Q: What does HSE06 give for double perovskite barium magnesium tungstate (at the r2SCAN geometry)?
A: The calculated minimum direct energy gap is 4.39 eV.